DFT results

## CuNiRhS4 [No. 74]
DFT-r2SCAN results
resistivity times mean free path along worst axis: 95.2 ×10⁻¹⁶ Ω m²

## Au6GaAl [I4/mmm]
DFT-r2SCAN results
resistivity times mean free path along worst axis: 11.2 ×10⁻¹⁶ Ω m²

## Hf4AuInC2 [P-6m2]
DFT-r2SCAN results
resistivity times mean free path along worst axis: 38.1 ×10⁻¹⁶ Ω m²

## Co2Sn13 [No. 2]
DFT-r2SCAN results
resistivity times mean free path along worst axis: 57.9 ×10⁻¹⁶ Ω m²

## TiTaB4 [No. 119]
DFT-r2SCAN results
resistivity times mean free path along worst axis: 11.9 ×10⁻¹⁶ Ω m²

## BaMgAgGa2 [Imm2]
DFT-r2SCAN results
resistivity times mean free path along worst axis: 20.0 ×10⁻¹⁶ Ω m²

## SrNi3B [No. 74]
DFT-r2SCAN results
resistivity times mean free path along worst axis: 23.6 ×10⁻¹⁶ Ω m²

## Sc5Mg4Ga [No. 123]
DFT-r2SCAN results
resistivity times mean free path along worst axis: 25.6 ×10⁻¹⁶ Ω m²
spin polarisation of current: 2 %

## ScBC [No. 71]
DFT-r2SCAN results
resistivity times mean free path along worst axis: 29.2 ×10⁻¹⁶ Ω m²

## CaPt5P2 [Immm]
DFT-r2SCAN results
resistivity times mean free path along worst axis: 23.0 ×10⁻¹⁶ Ω m²

## LaRhPtSb2 [No. 129]
DFT-r2SCAN results
resistivity times mean free path along worst axis: 43.7 ×10⁻¹⁶ Ω m²

## Ba2Au3Al4Sn [No. 115]
DFT-r2SCAN results
resistivity times mean free path along worst axis: 39.1 ×10⁻¹⁶ Ω m²

## Zr2AgZn [No. 123]
DFT-r2SCAN results
resistivity times mean free path along worst axis: 16.1 ×10⁻¹⁶ Ω m²

## TaWTe4 [No. 31]
r²SCAN+rVV10 results
resistivity times mean free path along worst axis: 100 ×10⁻¹⁶ Ω m²

## Nb3Au [No. 65]
DFT-r2SCAN results
resistivity times mean free path along worst axis: 15.2 ×10⁻¹⁶ Ω m²

## Ta2NiRh2 [No. 36]
DFT-r2SCAN results
resistivity times mean free path along worst axis: 24.4 ×10⁻¹⁶ Ω m²

## Ni2GaAl4 [No. 166]
DFT-r2SCAN results
resistivity times mean free path along worst axis: 15.0 ×10⁻¹⁶ Ω m²

## YAg2GeSe4 [No. 8]
DFT-r2SCAN results
resistivity times mean free path along worst axis: 64.1 ×10⁻¹⁶ Ω m²

## ordered Ta0.5Nb0.5Al3 [No. 123]
DFT-r2SCAN results
resistivity times mean free path along worst axis: 77.2 ×10⁻¹⁶ Ω m²

## SrFeZnP [No. 129]
r²SCAN+rVV10 results
resistivity times mean free path along worst axis: 67.8 ×10⁻¹⁶ Ω m²

## Mg4Pt2In3 [No. 12]
DFT-r2SCAN results
resistivity times mean free path along worst axis: 26.2 ×10⁻¹⁶ Ω m²

## Zr3RhS [No. 63]
DFT-r2SCAN results
resistivity times mean free path along worst axis: 42.4 ×10⁻¹⁶ Ω m²

## NaPt5Ge2 [Immm]
DFT-r2SCAN results
resistivity times mean free path along worst axis: 24.1 ×10⁻¹⁶ Ω m²

## EuPd2Si2 [No. 139]
DFT-r2SCAN results
resistivity times mean free path along worst axis: 13.4 ×10⁻¹⁶ Ω m²